Calculated properties

TiMoS4 (P-6m2) / rev-vdW-DF2 / cell parameter a 3.239 Å / lattice constant c 12.12 Å
W2B (I4/mcm) / DFT-r2SCAN / cell parameter a 5.562 Å / lattice constant c 4.757 Å [experiment: a = 5.57, c = 4.75 Å (C16)]